ordered Cd0.5Zn0.5Se0.25Te0.75 [P-4m2], Bi on the Te site (next to 4 Cd), 1 in 12 / r²SCAN+D4 (remark: doubtful) / calculated largest gap near E_F 0.649 eV